Computed values

LC-ωPBE-D3(BJ)/SMD//B3LYP-D4 run on cleavage of the Si–O bond in the Al silicate model cluster SiF3-OAl(OH)2(H2O) by aqueous HF in the presence of H3O⁺, explicit solvation by 3 extra waters, 1 molar etchant in preassociated form, associative channel (remark: this method missed its lab check; includes the metal's uptake of water; the metal may hold too few waters; forms with a further bridge, which can be much lower, were left out) finished: Gibbs energy ΔG at 25 °C of the third intermediate (an adduct) referenced to infinitely separated reactants = -66.2 kJ mol⁻¹, ΔG(isolated reactants → TS4 with 2 H transfers) at 25 °C = -60.7 kJ mol⁻¹, ΔG(separated reactants → adduct Int4) at 25 °C = -77.1 kJ mol⁻¹, Gibbs free energy of the fifth transition state (Si–O bond cleavage) relative to the separated reactants at 25 °C = -25.7 kJ mol⁻¹, Gibbs free energy of the product complex relative to the separated reactants at 25 °C = -45.1 kJ mol⁻¹
RPBE//r2SCAN+rVV10 run on bare InAs(111)B-(2×2), reaction Zn(C2H5)2(g) → ZnC2H5* + C2H5* (dissociative adsorption) at two atoms of one trimer (bare As and bare As), lateral cell area of 1.92 nm² (remark: not checked against measurements) finished: E_ads before reaction (negative = bound) = 0.50 eV, reaction energy from separated reactants to product = -0.09 eV